DFT results

1. Ca6NiSb2 (P-62m), Sn substituting for Sb, 1 in 12: PET-MAD-S 1.6 (machine-learned potential) substitutional energy 1.0 eV
2. ScTlTe2 (R-3m), Br substituting for Te, 1 in 14: DFT-HSE06 (remark: doubtful: it includes the strain energy of another functional's geometry) substitutional energy 0.3 eV